Simulation summary

magnesium aluminium oxide in I-42m, tetragonal by DFT (r2SCAN) → magnetic moment 0.00 Bohr magnetons per atom
Ga2GeSb in P-3m1, trigonal by r2SCAN+rVV10 → magnetic moment 0.00 Bohr magnetons per atom
In2ScN3 in Cm, monoclinic by DFT (r2SCAN) → magnetic moment 0.00 Bohr magnetons per atom
Ge2NbO6 in C2/c by DFT (r2SCAN) → magnetic moment 0.00 Bohr magnetons per atom
Zn3O2Te in Cmc2_1, orthorhombic by r2SCAN+rVV10 → magnetic moment 0.00 Bohr magnetons per atom
TaCoNaS3 in P3m1, trigonal by DFT (r2SCAN) → magnetic moment 0.00 Bohr magnetons per atom
Ag2RbF4 in Fddd, orthorhombic by DFT (r2SCAN) (remark: the magnetic order is undecided) → magnetic moment 0.00 Bohr magnetons per atom
CuMn3KAs3 in P4/nmm, tetragonal by DFT (r2SCAN) → magnetic moment 0.00 Bohr magnetons per atom
Zn4YGe2 in R-3m, rhombohedral by DFT (r2SCAN) → magnetic moment 0.00 Bohr magnetons per atom
Zn3O2S in P1, triclinic by r2SCAN+rVV10 → magnetic moment 0.00 Bohr magnetons per atom
Cr4Ta2SiC4P in Pmma, orthorhombic by DFT (r2SCAN) (remark: the magnetic order is undecided) → magnetic moment 0.64 Bohr magnetons per atom
Ge3MoSe6 in P3m1, trigonal by r2SCAN+rVV10 → magnetic moment 0.00 Bohr magnetons per atom
Rh7NiS12 in P1, triclinic by DFT (r2SCAN) (remark: the magnetic order is undecided) → magnetic moment 0.05 Bohr magnetons per atom
FeCaO2 in I4_1/amd, tetragonal by r2SCAN+U → magnetic moment 0.00 Bohr magnetons per atom
Sn3Rh3Fe2Hf3 in Imm2, orthorhombic by DFT (r2SCAN) → magnetic moment 0.00 Bohr magnetons per atom
LaY2Ti4N8 in I4/mmm by DFT (r2SCAN) → magnetic moment 0.00 Bohr magnetons per atom
W3C2 in P63/mcm by DFT (r2SCAN) → magnetic moment 0.00 Bohr magnetons per atom
Bi7Mg12Sb in R-3, rhombohedral by DFT (r2SCAN) → magnetic moment 0.00 Bohr magnetons per atom
OsFeO4 in P-42_1m, tetragonal by r2SCAN+U → magnetic moment 0.00 Bohr magnetons per atom
SnFeMnSe3 in P4/nmm, tetragonal by r2SCAN+rVV10 → magnetic moment 0.00 Bohr magnetons per atom
NaCaNbSiO6 in R3 by DFT (r2SCAN) → magnetic moment 0.00 Bohr magnetons per atom
CsFeSe2 in C2/c by DFT (r2SCAN) → magnetic moment 0.00 Bohr magnetons per atom
Mn3MoNbP5 in C222_1, orthorhombic by r2SCAN+rVV10 → magnetic moment 0.00 Bohr magnetons per atom
Cr2VMgC2 in P6_3/mmc, hexagonal by DFT (r2SCAN) → magnetic moment 0.00 Bohr magnetons per atom